Calculated properties

formula; symmetry; system; theory; result
KCaUCl6; P-31c; -; HSE06 hybrid DFT; maximum absolute local magnetic moment on U (atomic-sphere integration) 2.72 μ_B
monoclinic Na5InCl6; C2/m, no. 12; -; r2SCAN+rVV10 shifted to the HSE06 gap; "E_onset (direct absorption, α = 1/μm) 4.25 eV; calculated energy difference ΔE (absorption onset minus band gap) 0.02 eV; E_onset (direct absorption, α = 10/μm) 4.62 eV; absorption coefficient at 589 nm from direct transitions 0.00 per μm; theoretical maximum power conversion efficiency of a 0.5 μm thick solar cell from direct absorption 0.0 %"
tetragonal MgIn8Sn2; P4/mmm, no. 123; -; r2SCAN meta-GGA; DOS at EF with SOC 0.44 per eV per atom
monoclinic Ba5Nb2O9(O2); C2/c, no. 15; -; r2SCAN meta-GGA; elastic constant C46 4.0 GPa
trigonal Y2TeS2; P-3m1, no. 164; -; r2SCAN+rVV10; "shortest Y–S distance 2.68 Å; shortest Y–Te distance 3.29 Å"
tetragonal SrLa2Sc2O7; I4/mmm, no. 139; -; r2SCAN shifted to the HSE06 gap; "E_onset (direct absorption, α = 1/μm) 5.45 eV; calculated energy difference ΔE (absorption onset minus band gap) 0.50 eV; E_onset (direct absorption, α = 10/μm) 6.23 eV; absorption coefficient at 589 nm from direct transitions 0.00 per μm; theoretical maximum power conversion efficiency of a 0.5 μm thick solar cell from direct absorption 0.0 %"
monoclinic Ba2SrCaSe4; P2/m, no. 10; -; r2SCAN+rVV10 shifted to the HSE06 gap; "n∞ 2.21; optical permittivity ε_opt 4.90; index of refraction at 589 nm 2.34; birefringence Δn at long wavelengths 0.008; birefringence at 589 nm 0.014; Abbe number (νd) 12"
trigonal InNbSeS; P3m1, no. 156; -; r2SCAN meta-GGA; "absorption cross section per unit volume of a small sphere in water from 400 to 700 nm 15 μm²/μm³; absorption cross section per unit volume of a small sphere in water from 700 to 1350 nm 8.9 μm²/μm³"
orthorhombic NiIr3; Cmmm, no. 65; 193Ir Mössbauer spectrum; r2SCAN meta-GGA; mean IS (vs. metallic Ir) 0.37 mm/s
monoclinic Zr3Au4Ge4; Pm, no. 6; -; r2SCAN meta-GGA; "occupation n_4p per Ge atom 3.1; Ge 4p-band center vs. EF (occupied states) -3.52 eV"
orthorhombic Mg3HgS4; Pmn21, no. 31; -; r2SCAN with spin–orbit coupling; "magnitude of the valence-band spin splitting 0.00 meV; conduction-band spin splitting 0.00 meV"
rhombohedral TlAgCa2Br6; R3, no. 146; -; r2SCAN with spin–orbit coupling; "magnitude of the valence-band spin splitting 60 meV; conduction-band spin splitting 7 meV; spin-splitting parameter α of the conduction band 0.18 eV Å"